ωB97M-V without VV10//ωB97X-D3(BJ) predicts that gaseous SnH2(OMe)2 (name: dihydridodimethoxotin) (remark: not checked against measurements) has a mean static electronic polarizability of 10.8 Å³.
ωB97M-V without VV10//ωB97X-D3(BJ) predicts that gaseous Nb(NtBu)(OH)3 (name: (tert-butylimido)trihydroxoniobium) (remark: not checked against measurements) has a mean static electronic polarizability of 16.8 Å³.